{"compound": "BaSrHf2O6", "space_group": "P4/mmm", "system": "P4/mmm order with 67% unlike pairs", "method": "LDA", "E − E(P4/mmm order, 33% unlike pairs) [meV per atom]": 1.632}